CuZn$_{2}$Ge (space group P6$_{3}$/mmc) by SevenNet-l3i5 (machine-learned potential) -> lowest zone-center optical phonon frequency (negative if imaginary) 35.77 cm^-1
CaTa$_{2}$O$_{6}$ (space group Imm2) by DFT-PBEsol -> lowest zone-center optical phonon frequency (negative if imaginary) -80.07 cm^-1, ⟨ε$_{∞}$⟩ 5.383, long-wavelength index of refraction (isotropic average) 2.320
spinel CdIn$_{2}$O$_{4}$ (space group Fd$\bar{3}$m), (111)-plane biaxial strain: +2.4% by PBEsol+D3(BJ) -> lowest zone-center optical phonon frequency (negative if imaginary) 76.51 cm^-1
Au$_{4}$Pd$_{3}$ (space group I4/mmm), in the unit cell of Au$_{4}$Cu$_{3}$ by DFT-r2SCAN -> lowest zone-center optical phonon frequency (negative if imaginary) 70.13 cm^-1
Zn$_{7}$Se$_{2}$Te$_{5}$ (space group R3m) by Stillinger-Weber (force field) -> lowest zone-center optical phonon frequency (negative if imaginary) 27.96 cm^-1
MgCd$_{2}$Zn$_{4}$O$_{7}$ (space group Cm) by DFT-PBEsol -> lowest zone-center optical phonon frequency (negative if imaginary) 61.83 cm^-1
NbAs (space group I4$_{1}$md), (110)-plane biaxial strain: +1% by DFT-PBEsol -> lowest zone-center optical phonon frequency (negative if imaginary) 146.2 cm^-1
MgCd$_{4}$ZnSe$_{6}$ (space group P3m1) by DFT-PBEsol -> lowest zone-center optical phonon frequency (negative if imaginary) 22.28 cm^-1
KAuS (space group Cmcm) by MACE-MPA-0 (machine-learned potential) (remark: doubtful: it relaxed to a cell whose proportions differ from the given one's by over 8%) -> lowest zone-center optical phonon frequency (negative if imaginary) 14.92 cm^-1
Mg$_{2}$Y (space group I4/mmm) by DFT (LDA) -> lowest zone-center optical phonon frequency (negative if imaginary) 157.2 cm^-1
MoN (space group P6$_{3}$/mmc), (11$\bar{2}$0)-plane biaxial strain: +2.4% by DFT-r2SCAN -> lowest zone-center optical phonon frequency (negative if imaginary) 94.88 cm^-1
Ga$_{2}$AlNSb$_{2}$ (space group P3m1) by PET-OMat-S (machine-learned potential) -> lowest zone-center optical phonon frequency (negative if imaginary) 23.88 cm^-1
Rb4AuHCl2 (space group P2/m), on the lattice of Cs4AuHCl2 by DFT-r2SCAN -> lowest zone-center optical phonon frequency (negative if imaginary) 16.76 cm^-1
NbIrCo2 (space group P4/mmm) by DFT-HSE06 -> lowest zone-center optical phonon frequency (negative if imaginary) 156.8 cm^-1
Ba$_{4}$SeTe$_{3}$ (space group Pmmm) by r²SCAN+D4 -> lowest zone-center optical phonon frequency (negative if imaginary) 44.00 cm^-1, ⟨ε$_{∞}$⟩ 5.225, long-wavelength index of refraction (isotropic average) 2.286
CaMg$_{5}$As$_{4}$ (space group P$\bar{3}$m1), (10$\bar{1}$0)-plane biaxial strain: -4.5% by MACE-MPA-0 (machine-learned potential) -> lowest zone-center optical phonon frequency (negative if imaginary) 66.82 cm^-1
Cd$_{2}$OS (space group Cm) by SevenNet-l3i5 (machine-learned potential) -> lowest zone-center optical phonon frequency (negative if imaginary) 42.32 cm^-1
Al$_{5}$PAsSb$_{3}$ (space group Imm2), under 3 GPa by r²SCAN+D3(BJ) -> lowest zone-center optical phonon frequency (negative if imaginary) 54.67 cm^-1
Ta3W2Ru (space group Cmm2) by MACE-MPA-0 (machine-learned potential) -> lowest zone-center optical phonon frequency (negative if imaginary) 53.53 cm^-1
InAlP$_{2}$ (space group P3m1) by PET-OMat-S+D3(BJ) (machine-learned potential) -> lowest zone-center optical phonon frequency (negative if imaginary) 71.57 cm^-1, isotropic average of the lattice thermal conductivity tensor at 300 K 35.05 W/(m·K), κ$_{ph}$(300 K) perpendicular to the c axis 39.21 W/(m·K), phonon thermal conductivity along the c-axis at 300 K 26.73 W/(m·K), orientation-averaged phonon thermal conductivity at 300 K for isotopically pure material 35.16 W/(m·K)
HfNb$_{2}$Si$_{6}$ (space group C222) by PET-OMat-S (machine-learned potential) -> lowest zone-center optical phonon frequency (negative if imaginary) 109.2 cm^-1
eta-AuSn4 (space group Ccce) by DFT-PBEsol -> lowest zone-center optical phonon frequency (negative if imaginary) 31.19 cm^-1
Mg$_{2}$Sc$_{2}$MoWO$_{8}$ (space group C2/m), uniaxial strain ∥ [010]: +1.5%, transverse dimensions constant by DFT-r2SCAN (remark: not the ground state) -> lowest zone-center optical phonon frequency (negative if imaginary) -262.3 cm^-1
tetragonal scheelite BiVO$_{4}$ by PET-MAD-S 1.6 (machine-learned potential) -> lowest zone-center optical phonon frequency (negative if imaginary) 57.74 cm^-1
RbLi2YCl6 (space group No. 148) by PET-OMAD-S (machine-learned potential) -> lowest zone-center optical phonon frequency (negative if imaginary) 46.55 cm^-1
Ba$_{2}$SbBr (space group R$\bar{3}$m) by DFT-r2SCAN -> lowest zone-center optical phonon frequency (negative if imaginary) 60.77 cm^-1, isotropic average of the lattice thermal conductivity tensor at 300 K 1.180 W/(m·K), κ$_{ph}$(300 K) perpendicular to the c axis 1.399 W/(m·K), phonon thermal conductivity along the c-axis at 300 K 0.740 W/(m·K), orientation-averaged phonon thermal conductivity at 300 K for isotopically pure material 1.184 W/(m·K)
CaMgSb (space group I4/mmm) by DFT-PBEsol -> lowest zone-center optical phonon frequency (negative if imaginary) 72.39 cm^-1
Hg$_{5}$Zn$_{2}$Se$_{7}$ (space group I$\bar{4}$m2) by Stillinger-Weber (force field) -> lowest zone-center optical phonon frequency (negative if imaginary) 25.31 cm^-1
LaAuSn (space group P6$_{3}$mc), (0001)-plane biaxial strain: +2% by DFT-r2SCAN -> lowest zone-center optical phonon frequency (negative if imaginary) 50.67 cm^-1
Sr2AgZn (space group P4/mmm) by DFT-PBEsol -> lowest zone-center optical phonon frequency (negative if imaginary) 64.15 cm^-1, phonon-limited basal-plane resistivity at 300 K 23.91 uOhm cm, phonon-induced electrical resistivity in the c direction at 300 K 22.84 uOhm cm, electron-phonon coupling constant λ 0.494, electronic mean free path at T = 300 K 5.607 nm
CdHgZnSe3 (space group P3m1) by Stillinger-Weber (force field) -> lowest zone-center optical phonon frequency (negative if imaginary) 49.83 cm^-1
RaSrSTe (space group R3m), in the unit cell of BaSrSTe by DFT-r2SCAN -> lowest zone-center optical phonon frequency (negative if imaginary) 73.65 cm^-1, ⟨ε$_{∞}$⟩ 5.007, long-wavelength index of refraction (isotropic average) 2.238, birefringence Δn (n$_{e}$ − n$_{o}$) -0.001